DFT results

Within PBEsol, the CuCaO$_{2}$ (001) surface (Cmcm, No. 63) (5.7 Å thin film) is found to have an E$_{vac}$ − E$_{F}$ of 3.75 eV.
the CmPd$_{3}$ (111) surface (Pm$\bar{3}$m, No. 221) (9.4 Å thin film) was studied in LDA (remark: not the ground state), where its E$_{vac}$ − E$_{F}$ equals 4.28 eV.